Within r2SCAN ΔSCF on r2SCAN+rVV10 geometries, a surface O atom (bonded to Si, and to C of the adsorbate; accepting an H bond from O; 0.4 Å below the adsorbate-free surface's top heavy atom) beside reacted CH2 (turned into CH3 (with H from the slab, on O)) on amorphous SiO₂ with 4.1 OH groups/nm² (at a coverage of 0.69/nm²) (remark: its lab check passed, but had no case like this; one small patch, and a learned potential made the glass; the surface is metastable, as it has a lower form; other products may be lower) is found to have a core-level O 1s binding energy (from the vacuum level of the adsorbate-free surface, calibrated to one measured line) of 538.64 eV, a core-level O 1s binding-energy shift (relative to the substrate's own line) of 0.44 eV, an initial-state part of the O 1s shift (relative to the substrate's own line) of 0.23 eV and a final-state (screening) part of the O 1s shift (relative to the substrate's own line) of 0.21 eV.